First-principles data

When TbHgPb (P63mc) is calculated with r2SCAN (remark: 4f moments left out), the total magnetic moment per atom is 0.0 μB/atom.
We ran r2SCAN on CdInMg2 (I4/mmm, No. 139) and found that its total magnetic moment per atom is 0.0 μB/atom.